Calculated properties

DFT-r2SCAN gives the 189Os Mössbauer spectrum of SrPb2OsO6 (P21/c) an Os Mössbauer quadrupole coupling constant e²qQ of -5.50 mm/s, a principal EFG component Vzz at the Os site of -7.72 ×10²¹ V/m² and an electric field gradient asymmetry η at the osmium nucleus of 0.65.